Compound  Case  Method  Remark  Result
gaseous GeF3Br  name: bromotrifluorogermane  ωB97M-V//ωB97X-D3(BJ)  -  change in the cation's energy on relaxing from the neutral's geometry -0.56 eV; change in the anion's energy on relaxing from the neutral's geometry -1.42 eV
gaseous CdI2  name: cadmium diiodide  ωB97M-V//ωB97X-D3(BJ)  -  change in the cation's energy on relaxing from the neutral's geometry -0.13 eV; change in the anion's energy on relaxing from the neutral's geometry -0.99 eV
gaseous TiH2Cl2  name: dichlorodihydridotitanium  ωB97M-V//ωB97X-D3(BJ)  -  change in the cation's energy on relaxing from the neutral's geometry (the cation is rearranged) -4.00 eV; change in the anion's energy on relaxing from the neutral's geometry -0.37 eV
gaseous GeO(OH)2  name: dihydroxooxogermanium  ωB97M-V//ωB97X-D3(BJ)  -  change in the cation's energy on relaxing from the neutral's geometry -0.43 eV; change in the anion's energy on relaxing from the neutral's geometry -1.18 eV
gaseous CoMe(CO)2  name: dicarbonyl(methyl)cobalt  ωB97M-V//ωB97X-D3(BJ)  a ground state's spin is unsure; spin-contaminated  change in the cation's energy on relaxing from the neutral's geometry -0.70 eV
gaseous GaMe2(nPr)  name: dimethyl(propyl)gallium  ωB97M-V//ωB97X-D3(BJ)  -  change in the cation's energy on relaxing from the neutral's geometry -0.98 eV
gaseous TiH  name: titanium monohydride  ωB97M-V//ωB97X-D3(BJ)  -  change in the cation's energy on relaxing from the neutral's geometry -0.03 eV; change in the anion's energy on relaxing from the neutral's geometry -0.01 eV
gaseous Si2Me6  name: hexamethyldisilane  ωB97M-V//ωB97X-D3(BJ)  -  change in the cation's energy on relaxing from the neutral's geometry -0.86 eV
gaseous LaMe  name: methyllanthanum  ωB97M-V//ωB97X-D3(BJ)  not a one-electron transition, so may not be a spectrum's first strong band  change in the cation's energy on relaxing from the neutral's geometry -0.01 eV
gaseous Ru(Me-amd)  name: (N,N'-dimethylacetamidinato)ruthenium  ωB97M-V//ωB97X-D3(BJ)  a ground state's spin is unsure; not a one-electron transition, so may not be a spectrum's first strong band  change in the cation's energy on relaxing from the neutral's geometry -0.62 eV
gaseous P(OH)3  name: trihydroxyphosphine  ωB97M-V//ωB97X-D3(BJ)  -  change in the cation's energy on relaxing from the neutral's geometry -1.02 eV
gaseous N2H4  name: hydrazine  ωB97M-V//ωB97X-D3(BJ)  -  change in the cation's energy on relaxing from the neutral's geometry -2.16 eV
gaseous InH(OMe)  name: hydrido(methoxo)indium  ωB97M-V//ωB97X-D3(BJ)  -  change in the cation's energy on relaxing from the neutral's geometry -1.06 eV; change in the anion's energy on relaxing from the neutral's geometry -0.44 eV
gaseous SiF3(OtBu)  name: (tert-butoxy)trifluorosilane  ωB97M-V//ωB97X-D3(BJ)  -  change in the cation's energy on relaxing from the neutral's geometry -0.96 eV
gaseous Zn(SMe)2  name: bis(methanethiolato)zinc  ωB97M-V//ωB97X-D3(BJ)  -  change in the cation's energy on relaxing from the neutral's geometry -0.18 eV
gaseous YCl3  name: yttrium trichloride  ωB97M-V//ωB97X-D3(BJ)  -  change in the cation's energy on relaxing from the neutral's geometry -0.98 eV; change in the anion's energy on relaxing from the neutral's geometry -0.12 eV
gaseous InMe2(CH2tBu)  name: dimethyl(neopentyl)indium  ωB97M-V//ωB97X-D3(BJ)  -  change in the cation's energy on relaxing from the neutral's geometry -1.01 eV
gaseous SiMe2(NMe2)  name: (dimethylamido)dimethylsilicon  ωB97M-V//ωB97X-D3(BJ)  -  change in the cation's energy on relaxing from the neutral's geometry -1.08 eV; change in the anion's energy on relaxing from the neutral's geometry -0.62 eV
gaseous MoCp(CO)3  name: tricarbonyl(cyclopentadienyl)molybdenum  ωB97M-V//ωB97X-D3(BJ)  spin-contaminated  change in the cation's energy on relaxing from the neutral's geometry -0.53 eV
gaseous RuF5  name: ruthenium pentafluoride  ωB97M-V//ωB97X-D3(BJ)  -  change in the cation's energy on relaxing from the neutral's geometry -0.85 eV
gaseous AlMe3(AsH3)  name: (arsine)trimethylaluminium  ωB97M-V//ωB97X-D3(BJ)  -  change in the cation's energy on relaxing from the neutral's geometry -0.96 eV
gaseous Rh(hfac)(C2H4)  name: (ethylene)(hexafluoroacetylacetonato)rhodium  ωB97M-V//ωB97X-D3(BJ)  -  change in the cation's energy on relaxing from the neutral's geometry -0.22 eV; change in the anion's energy on relaxing from the neutral's geometry -0.51 eV
gaseous Mo(OH)  name: hydroxomolybdenum  ωB97M-V//ωB97X-D3(BJ)  -  change in the cation's energy on relaxing from the neutral's geometry -0.08 eV; change in the anion's energy on relaxing from the neutral's geometry -0.03 eV
gaseous Co(MeCp)2  name: bis(methylcyclopentadienyl)cobalt  ωB97M-V//ωB97X-D3(BJ)  -  change in the cation's energy on relaxing from the neutral's geometry -0.31 eV; change in the anion's energy on relaxing from the neutral's geometry -0.42 eV
gaseous GeH2(NCMe)  name: (acetonitrile)dihydridogermanium  ωB97M-V//ωB97X-D3(BJ)  -  change in the cation's energy on relaxing from the neutral's geometry -0.61 eV
gaseous Si(nBu)Cl2  name: butyldichlorosilicon  ωB97M-V//ωB97X-D3(BJ)  -  change in the cation's energy on relaxing from the neutral's geometry -1.40 eV; change in the anion's energy on relaxing from the neutral's geometry -0.94 eV
gaseous W(CF3)F5  name: pentafluoro(trifluoromethyl)tungsten  ωB97M-V//ωB97X-D3(BJ)  -  change in the cation's energy on relaxing from the neutral's geometry (the cation is rearranged) -3.02 eV; change in the anion's energy on relaxing from the neutral's geometry -0.85 eV
gaseous Ta(SiCl3)Cl4  name: tetrachloro(trichlorosilyl)tantalum  ωB97M-V//ωB97X-D3(BJ)  -  change in the cation's energy on relaxing from the neutral's geometry (the cation is rearranged) -1.49 eV; change in the anion's energy on relaxing from the neutral's geometry (the anion is rearranged) -0.67 eV
gaseous BH2Et  name: ethylborane  ωB97M-V//ωB97X-D3(BJ)  -  change in the cation's energy on relaxing from the neutral's geometry -1.13 eV
gaseous HfF(NH2)  name: amidofluorohafnium  ωB97M-V//ωB97X-D3(BJ)  the spin-orbit correction may lower a closed shell slightly too much  change in the cation's energy on relaxing from the neutral's geometry -0.29 eV; change in the anion's energy on relaxing from the neutral's geometry -0.08 eV
gaseous GaF3  name: gallium trifluoride  ωB97M-V//ωB97X-D3(BJ)  -  change in the cation's energy on relaxing from the neutral's geometry -1.09 eV; change in the anion's energy on relaxing from the neutral's geometry -1.19 eV
gaseous benzotriazole  -  ωB97M-V//ωB97X-D3(BJ)  -  change in the cation's energy on relaxing from the neutral's geometry -0.19 eV